Task: estimate the r2SCAN+rVV10 result for Mo4S2Se5Te (space group P3m1) (on the lattice of Ti4S2Se5Te).
Answer: wavenumber of the lowest-lying optical phonon at the Brillouin zone centre (negative if imaginary) 19.23 cm^-1

Q: What does DFT (r2SCAN) give for B2 MnPd (space group Pm-3m) (-1% biaxial strain in the (110) plane) (remark: not the ground state)?
A: The wavenumber of the lowest-lying optical phonon at the Brillouin zone centre (negative if imaginary) is 198.2 cm^-1.

Q: What does rVV10 give for Ni3Sb (space group Pm-3m)?
A: The wavenumber of the lowest-lying optical phonon at the Brillouin zone centre (negative if imaginary) is 136.2 cm^-1.

Task: estimate the PET-OMAD-S (machine-learned potential) result for TaPd2 (space group I4/mmm).
Answer: wavenumber of the lowest-lying optical phonon at the Brillouin zone centre (negative if imaginary) 127.0 cm^-1

Task: estimate the MACE-MPA-0 (machine-learned potential) result for Eu2FeH6 (space group Fm-3m) (-0.5% biaxial strain in the (001) plane).
Answer: wavenumber of the lowest-lying optical phonon at the Brillouin zone centre (negative if imaginary) 114.2 cm^-1

Q: What does DFT (r2SCAN) give for ordered Ga0.75Al0.25Sb (space group P3m1)?
A: The wavenumber of the lowest-lying optical phonon at the Brillouin zone centre (negative if imaginary) is 38.37 cm^-1, the average lattice thermal conductivity at room temperature is 31.95 W/(m·K), the κph(300 K) perpendicular to the c axis is 34.17 W/(m·K), the lattice contribution to the c-axis thermal conductivity at room temperature is 27.50 W/(m·K) and the average lattice thermal conductivity of the isotopically pure crystal at room temperature is 32.59 W/(m·K).

Q: What does DFT (PBEsol) give for Zr2AlN (space group R-3m)?
A: The wavenumber of the lowest-lying optical phonon at the Brillouin zone centre (negative if imaginary) is 143.1 cm^-1.

Task: estimate the DFT (PBEsol) result for Sr2MnO3 (space group Immm) (-1% uniaxial strain along [010]).
Answer: wavenumber of the lowest-lying optical phonon at the Brillouin zone centre (negative if imaginary) 127.2 cm^-1